Simulation summary

formula; functional; remark; E_form [eV per atom]
non-crystalline S65Si20Ga15; r²SCAN+D3; a learned potential made the glass; -0.621
non-crystalline Al2O3-SiO2-MgO (molar ratio 24.2:43.5:32.3); r2SCAN meta-GGA; a learned potential made the glass; -3.006